Formula & Space group & Functional & Bulk modulus [GPa] \\
\hline
ZrVCu2Si4 & #99 & PET-OMat-S (machine-learned potential) & 137 \\
Cr2NiAu & #123 & DFT-PBEsol & 182 \\